optB86b-vdW run on FePd3Cu3Al in P-4m2 finished: net magnetic moment = 0.44 μB/atom
PBE run on ZrTaSi2 in Pmmm, at 16 GPa finished: lattice constant a = 3.662 Å, lattice constant b = 3.734 Å, lattice constant c = 4.505 Å, density = 8.850 g/cm³, mean distance to the nearest neighbour = 2.615 Å, shortest distance from Ta to its first shell of neighbours = 2.615 Å
PET-MAD-S 1.6 (machine-learned potential) run on TaNbCN in P-6m2, ε_biax = -1% in the (0001) plane finished: volume = 11.1 Å³/atom
optB88-vdW run on WC-type NbN in P-6m2, -1% biaxial strain in the (0001) plane finished: lowest optical phonon at the zone centre (negative if imaginary) = 524.0 cm⁻¹